DFT results

Compound, Case, Method, Remark, Result
Ni(CH2CHCH2)Cp adsorbed on Ni-terminated δ-Ni2Si(100) (axes b < a < c) precovered with 4.8 I per nm², surface cell area 1.05 nm², rev-vdW-DF2, this method missed its lab check on clean surfaces, E_f vs. gas-phase Ni(CH2CHCH2)Cp -0.84 eV
interstitial O near the interface of amorphous Al2O3 on amorphous InGa3Zn2O8, "4.4 Å into the amorphous InGa3Zn2O8 from interface 1, bonded to 1 In + 2 O at charge +2, bonded to 1 Ga + 1 In + 1 Zn at charge -2, Fermi level at the VBM of amorphous InGa3Zn2O8, against O2 molecules", HSE, one site in one model; not checked against measurements, E^f (q = 0) 0.92 eV